Simulation summary

compound & symmetry & functional & remark & result \\
\hline
Ca$_6$Sn$_2$NF & Fm$\bar{3}$m & r2SCAN & - & band-gap shift per unit pressure -27.9 meV/GPa; theoretical dE_g/d ln V 1.41 eV; theoretical volume deformation potential of the minimum direct band gap 1.41 eV; bulk modulus B 50.4 GPa \\
C$_{20}$H$_{30}$MnN$_{16}$O$_4$S$_2$ & P$\bar{1}$ & r²SCAN+rVV10 & - & band-gap shift per unit pressure -42.2 meV/GPa; theoretical dE_g/d ln V 0.56 eV; theoretical volume deformation potential of the minimum direct band gap 0.55 eV; volume scaling exponent of the magnetic moment -0.02; bulk modulus B 13.3 GPa \\
Mg$_9$Ge$_5$ & R$\bar{3}$ & r2SCAN & - & band-gap shift per unit pressure 4.3 meV/GPa; theoretical dE_g/d ln V -0.25 eV; theoretical volume deformation potential of the minimum direct band gap -0.62 eV; bulk modulus B 57.2 GPa \\
C$_3$H$_8$ON$_2$ & Fdd2 & r²SCAN+rVV10 & - & band-gap shift per unit pressure 179 meV/GPa; theoretical dE_g/d ln V -2.15 eV; theoretical volume deformation potential of the minimum direct band gap -2.42 eV; bulk modulus B 12.0 GPa \\
BaY$_2$PdSe$_4$ & Cmcm & r²SCAN+rVV10 & - & band-gap shift per unit pressure -23.2 meV/GPa; theoretical dE_g/d ln V 1.55 eV; theoretical volume deformation potential of the minimum direct band gap 0.95 eV; bulk modulus B 66.7 GPa \\
La$_2$BiCuS$_5$ & Pnma & r2SCAN & - & band-gap shift per unit pressure -21.8 meV/GPa; theoretical dE_g/d ln V 1.59 eV; theoretical volume deformation potential of the minimum direct band gap 1.59 eV; bulk modulus B 73.0 GPa \\
Ag2MgGeSe4 & I-4 & r²SCAN+rVV10 & - & band-gap shift per unit pressure 38.8 meV/GPa; theoretical dE_g/d ln V -2.11 eV; theoretical volume deformation potential of the minimum direct band gap -2.11 eV; bulk modulus B 54.4 GPa \\
Ba2Sr(BO3)2 & C2/m & r2SCAN & - & band-gap shift per unit pressure 36.3 meV/GPa; theoretical dE_g/d ln V -2.78 eV; theoretical volume deformation potential of the minimum direct band gap -2.78 eV; bulk modulus B 76.5 GPa \\
CsFeF4 & Pmma & r²SCAN+U & - & band-gap shift per unit pressure -15.0 meV/GPa; theoretical dE_g/d ln V 0.70 eV; theoretical volume deformation potential of the minimum direct band gap 0.70 eV; volume scaling exponent of the magnetic moment 0.02; bulk modulus B 46.4 GPa \\
ordered BaSe$_{0.75}$S$_{0.25}$ & R$\bar{3}$m & r²SCAN+rVV10 & - & band-gap shift per unit pressure -37.6 meV/GPa; theoretical dE_g/d ln V 1.58 eV; theoretical volume deformation potential of the minimum direct band gap 2.04 eV; bulk modulus B 42.1 GPa \\
PtS$_2$Cl$_2$ & C2/m & r²SCAN+rVV10 & - & band-gap shift per unit pressure 52.9 meV/GPa; theoretical dE_g/d ln V -1.55 eV; theoretical volume deformation potential of the minimum direct band gap -0.64 eV; bulk modulus B 29.4 GPa \\
Ba$_2$SrCo$_2$O$_6$ & R$\bar{3}$m & r²SCAN+U & - & band-gap shift per unit pressure -18.2 meV/GPa; theoretical dE_g/d ln V 1.06 eV; theoretical volume deformation potential of the minimum direct band gap 1.08 eV; volume scaling exponent of the magnetic moment 0.02; bulk modulus B 58.5 GPa \\
ordered Ba$_{0.5}$Sr$_{0.5}$F$_2$ & R$\bar{3}$m & r2SCAN & - & band-gap shift per unit pressure 73.3 meV/GPa; theoretical dE_g/d ln V -4.90 eV; theoretical volume deformation potential of the minimum direct band gap -4.86 eV; bulk modulus B 66.9 GPa \\
NH$_4$BPO$_4$F & P2$_1$3 & r2SCAN & - & band-gap shift per unit pressure 105 meV/GPa; theoretical dE_g/d ln V -5.53 eV; theoretical volume deformation potential of the minimum direct band gap -5.52 eV; bulk modulus B 52.5 GPa \\
La4PdO7 & C2/m & r2SCAN & - & band-gap shift per unit pressure 10.7 meV/GPa; theoretical dE_g/d ln V -1.27 eV; theoretical volume deformation potential of the minimum direct band gap -2.52 eV; bulk modulus B 119 GPa \\
platinum disulfide & R$\bar{3}$m & r²SCAN+rVV10 & - & band-gap shift per unit pressure -160 meV/GPa; theoretical dE_g/d ln V 4.54 eV; theoretical volume deformation potential of the minimum direct band gap 3.02 eV; bulk modulus B 28.4 GPa \\
AgScTe$_2$ & R3m & r²SCAN+rVV10 & - & band-gap shift per unit pressure -72.2 meV/GPa; theoretical dE_g/d ln V 3.80 eV; theoretical volume deformation potential of the minimum direct band gap 1.64 eV; bulk modulus B 52.6 GPa \\
Mg$_2$P$_2$Se$_6$ & R$\bar{3}$ & r²SCAN+rVV10 & - & band-gap shift per unit pressure -13.3 meV/GPa; theoretical dE_g/d ln V 0.30 eV; theoretical volume deformation potential of the minimum direct band gap 0.29 eV; bulk modulus B 22.8 GPa \\
Gd$_3$SbO$_3$ & C2/m & r2SCAN & - & band-gap shift per unit pressure 13.3 meV/GPa; theoretical dE_g/d ln V -1.33 eV; theoretical volume deformation potential of the minimum direct band gap -1.34 eV; volume scaling exponent of the magnetic moment 0.02; bulk modulus B 100 GPa \\
Ti3VSb2(PO4)6 & R3 & r²SCAN+U & - & band-gap shift per unit pressure 8.1 meV/GPa; theoretical dE_g/d ln V -0.56 eV; theoretical volume deformation potential of the minimum direct band gap -0.58 eV; volume scaling exponent of the magnetic moment 0.06; bulk modulus B 69.7 GPa \\
Mn3Fe2Ge3O12 & Ia-3d & r²SCAN+U & - & band-gap shift per unit pressure -7.8 meV/GPa; theoretical dE_g/d ln V 1.13 eV; theoretical volume deformation potential of the minimum direct band gap 0.76 eV; volume scaling exponent of the magnetic moment 0.12; bulk modulus B 146 GPa \\
sodium cadmium phosphate & Pnma & r2SCAN & - & band-gap shift per unit pressure 59.3 meV/GPa; theoretical dE_g/d ln V -5.19 eV; theoretical volume deformation potential of the minimum direct band gap -5.19 eV; bulk modulus B 87.4 GPa \\
orthorhombic perovskite barium metaplumbate & - & r2SCAN & - & band-gap shift per unit pressure 5.8 meV/GPa; theoretical dE_g/d ln V -0.69 eV; theoretical volume deformation potential of the minimum direct band gap -0.69 eV; bulk modulus B 118 GPa \\
C$_9$H$_4$OF$_4$ & P1 & r²SCAN+rVV10 & - & band-gap shift per unit pressure -70.0 meV/GPa; theoretical dE_g/d ln V 0.92 eV; theoretical volume deformation potential of the minimum direct band gap 0.92 eV; bulk modulus B 13.1 GPa \\
CaCeN$_2$ & R$\bar{3}$m & r2SCAN & - & band-gap shift per unit pressure 7.4 meV/GPa; theoretical dE_g/d ln V -0.97 eV; theoretical volume deformation potential of the minimum direct band gap -0.53 eV; bulk modulus B 131 GPa \\
calcium hexafluoroarsenate & I$\bar{4}$2d & r2SCAN & - & band-gap shift per unit pressure 23.7 meV/GPa; theoretical dE_g/d ln V -0.27 eV; theoretical volume deformation potential of the minimum direct band gap -0.35 eV; bulk modulus B 11.3 GPa \\
Ba$_3$BiP & Pnma & r²SCAN+rVV10 & - & band-gap shift per unit pressure 14.2 meV/GPa; theoretical dE_g/d ln V -0.40 eV; theoretical volume deformation potential of the minimum direct band gap -0.40 eV; bulk modulus B 28.3 GPa \\
Ca$_2$BiO$_4$ & Fd$\bar{3}$m & r2SCAN & - & band-gap shift per unit pressure -4.0 meV/GPa; theoretical dE_g/d ln V 0.43 eV; theoretical volume deformation potential of the minimum direct band gap 0.66 eV; volume scaling exponent of the magnetic moment 0.29; bulk modulus B 107 GPa \\
Ba$_2$NiTe$_4$O$_{10}$Cl$_2$ & P$\bar{1}$ & r²SCAN+U & - & band-gap shift per unit pressure -28.4 meV/GPa; theoretical dE_g/d ln V 1.06 eV; theoretical volume deformation potential of the minimum direct band gap 0.98 eV; volume scaling exponent of the magnetic moment -0.03; bulk modulus B 37.4 GPa \\
Y$_6$CrGe$_2$S$_{14}$ & P1 & r2SCAN & - & band-gap shift per unit pressure -3.6 meV/GPa; theoretical dE_g/d ln V 0.22 eV; volume scaling exponent of the magnetic moment 0.05; bulk modulus B 61.8 GPa \\
lithium erbium tetraphosphate & C2/c & r2SCAN & 4f levels left out & band-gap shift per unit pressure 55.9 meV/GPa; theoretical dE_g/d ln V -3.37 eV; theoretical volume deformation potential of the minimum direct band gap -3.44 eV; bulk modulus B 60.3 GPa \\
BiZn$_2$ScO$_6$ & R3 & r2SCAN & - & band-gap shift per unit pressure 18.6 meV/GPa; theoretical dE_g/d ln V -3.08 eV; theoretical volume deformation potential of the minimum direct band gap -3.08 eV; bulk modulus B 166 GPa \\